At the HSE06 level, C_O in a-Sr–Ti–O (20 at.% Sr, 20 at.% Ti and 60 at.% O) (remark: this method failed its lab check; a learned potential made the glass) shows a standard deviation over sites of the transition level above valence band (+2/+1) of 0.23 eV, a standard deviation over sites of the transition level above valence band (+1/0) of 0.16 eV, a standard deviation over sites of the transition level above valence band (0/-1) of 0.34 eV, a standard deviation over sites of the transition level above valence band (-1/-2) of 0.17 eV, a standard deviation over sites of the transition level above valence band (+1/-1) of 0.15 eV and a standard deviation over sites of the transition level above valence band (0/-2) of 0.20 eV.
According to HSE06, Ni_Al in a-Al–O (40 at.% Al and 60 at.% O) (remark: this method failed its lab check; a learned potential made the glass) has a standard deviation over sites of the transition level above valence band (+1/0) of 0.46 eV, a standard deviation over sites of the transition level above valence band (0/-1) of 0.31 eV and a standard deviation over sites of the transition level above valence band (-1/-2) of 0.21 eV.
At the HSE06 level, Ce on Hf's site in amorphous HfO2 (remark: this method failed its lab check; a learned potential made the glass) shows a standard deviation over sites of the transition level above valence band (0/-1) of 0.10 eV.
According to HSE06, Pt_i in a-In–Ga–Zn–O (14.3 at.% In, 14.3 at.% Ga, 14.3 at.% Zn and 57.1 at.% O) (remark: this method failed its lab check; a learned potential made the glass; often metastable) has a standard deviation over sites of the transition level above valence band (+2/+1) of 0.39 eV.
According to HSE06, Nb on Hf's site in amorphous Hf2Si2O5N2 (remark: this method failed its lab check in oxides; a learned potential made the glass) has a standard deviation over sites of the transition level above valence band (+1/0) of 0.38 eV and a standard deviation over sites of the transition level above valence band (0/-1) of 0.22 eV.
According to HSE06, Pb_Si in amorphous silicon-nitrogen (42.9 at.% Si and 57.1 at.% N) (remark: this method failed its lab check in oxides; a learned potential made the glass) has a standard deviation over sites of the transition level above valence band (0/-1) of 0.64 eV, a standard deviation over sites of the transition level above valence band (-1/-2) of 0.37 eV and a standard deviation over sites of the transition level above valence band (0/-2) of 0.38 eV.
According to HSE06, vanadium at the Al position in a-Al–N (50 at.% Al and 50 at.% N) (remark: this method failed its lab check in oxides; a learned potential made the glass) has a standard deviation over sites of the transition level above valence band (+2/+1) of 0.28 eV, a standard deviation over sites of the transition level above valence band (+1/0) of 0.38 eV and a standard deviation over sites of the transition level above valence band (0/-1) of 0.41 eV.
At the HSE06 level, F_N in a-Si–N–O (36.4 at.% Si, 18.2 at.% N and 45.5 at.% O) (remark: this method failed its lab check in oxides; a learned potential made the glass; HSE06 spreads holes too much in silica; the carrier often lies away from the defect) shows a standard deviation over sites of the transition level above valence band (+2/+1) of 0.73 eV, a standard deviation over sites of the transition level above valence band (+1/0) of 0.56 eV and a standard deviation over sites of the transition level above valence band (0/-1) of 0.95 eV.
According to HSE06, Si_Ge in a-Ge–O (33.3 at.% Ge and 66.7 at.% O) (remark: this method failed its lab check; a learned potential made the glass; the carrier often lies away from the defect) has a standard deviation over sites of the transition level above valence band (+1/0) of 0.40 eV.